triclinic Li2Al2Si4O11(OH)2·H2O (P1) was studied in r²SCAN, where its enthalpy of formation equals -2.5 eV atom⁻¹.